According to DFT-r2SCAN, CaBa2Ge2N2 (10-1) [#11] has a surface energy of 0.8 J/m².